DFT results

NbP2 (C2/m), +1.2% uniaxial strain along [010]
functional: DFT (r2SCAN)
strain energy: 1.741 meV per atom
σ (uniaxial, tension positive): 2.774 GPa

SrSeO4 (I41/a), -2.25% biaxial strain in the (001) plane, other dimensions held
functional: DFT-LDA
strain energy: 11.13 meV per atom
mean in-plane stress (negative in compression): -5.677 GPa

AlIn3As4 (P3m1), -0.75% biaxial strain in the (0001) plane
functional: r2SCAN+D3(BJ)-ATM
strain energy: 1.297 meV per atom
mean in-plane stress (negative in compression): -1.049 GPa

HgSc2Se2Te2 (C2), +3% biaxial strain in the (001) plane, other dimensions held
functional: DFT-LDA
strain energy: 10.38 meV per atom
mean in-plane stress (negative in compression): 1.682 GPa

CdCu2SiSSe3 (Cm), +1.6% uniaxial strain along [100], other dimensions held
functional: DFT (r2SCAN)
strain energy: 1.962 meV per atom
σ (uniaxial, tension positive): 1.795 GPa

In2Al2SbAs3 (P-4m2), -1.5% uniaxial strain along [001]
functional: DFT (PBEsol)
strain energy: 0.922 meV per atom
σ (uniaxial, tension positive): -0.720 GPa

TeSe2 (C2), -0.8% uniaxial strain along [010]
functional: rVV10
remark: doubtful: it relaxed to a cell whose proportions differ from the given one's by over 8%
strain energy: 0.116 meV per atom
σ (uniaxial, tension positive): -0.181 GPa

A15 AuV3, +1.2% biaxial strain in the (001) plane
functional: DFT (PBEsol)
strain energy: 5.044 meV per atom
mean in-plane stress (negative in compression): 4.802 GPa

NbZrAs (I4/mmm), -0.8% biaxial strain in the (001) plane
functional: TM
remark: doubtful
strain energy: 2.569 meV per atom

HfSiC2 (Pmc21), -1.2% biaxial strain in the (001) plane
functional: BLYP
strain energy: 3.000 meV per atom
mean in-plane stress (negative in compression): -3.021 GPa

chalcopyrite SnMgP2, +3.6% uniaxial strain along [110], other dimensions held
functional: DFT (PBEsol)
strain energy: 9.479 meV per atom
σ (uniaxial, tension positive): 3.321 GPa

SrBaTe2 (P4/mmm), -1% uniaxial strain along [001]
functional: DFT (r2SCAN)
strain energy: 1.060 meV per atom
σ (uniaxial, tension positive): -0.797 GPa